Computed values

Ag1 Cd1 Mg1 Se4 Tl1 (No. 7) was studied in HSE06, where its calculated minimum direct band gap equals 1.17 eV and its calculated Eg (with SOC) equals 1.07 eV.

Ba5 Ca8 Si8 Sr3 (No. 6) was studied in HSE06, where its calculated minimum direct band gap equals 0.69 eV and its calculated Eg (with SOC) equals 0.69 eV.

Within HSE06, As3 Li3 Sn1 Th1 (No. 166) is found to have a calculated minimum direct band gap of 0.76 eV.

MgBe4Se2S3 (Imm2) was studied in HSE06, where its calculated minimum direct band gap equals 3.56 eV.

As2 K3 La1 (No. 72) was studied in HSE06, where its calculated minimum direct band gap equals 1.49 eV and its calculated Eg (with SOC) equals 1.37 eV.

Ge6 Si11 (No. 166) was studied in HSE06, where its calculated minimum direct band gap equals 1.69 eV, its calculated Eg (with SOC) equals 1.57 eV, its density equals 3.01 g/cm³ and its ΔE vs. competing phases equals 58 meV/atom.

Within HSE06, Ac1 Cs1 Te2 (No. 194) is found to have a calculated minimum direct band gap of 2.90 eV and a calculated Eg (with SOC) of 2.27 eV.

Nb1 O4 Tl1 (No. 13) was studied in HSE06, where its calculated minimum direct band gap equals 3.78 eV, its density equals 7.88 g/cm³ and its ΔE vs. competing phases equals -18 meV/atom.

Li2 O6 Pb1 Te1 (No. 146) was studied in HSE06, where its calculated minimum direct band gap equals 3.39 eV.

Within HSE06, Bi1 O3 Rb3 (No. 198) is found to have a calculated minimum direct band gap of 4.31 eV.

As1 La1 Te1 (No. 62) was studied in HSE06, where its calculated minimum direct band gap equals 0.47 eV and its calculated Eg (with SOC) equals 0.39 eV.

Within HSEsol, Al1 Be1 Ge1 N3 (No. 4) is found to have a calculated minimum direct band gap of 5.31 eV, a calculated Eg (with SOC) of 5.30 eV, a density of 4.42 g/cm³ and a ΔE vs. competing phases of 18 meV/atom.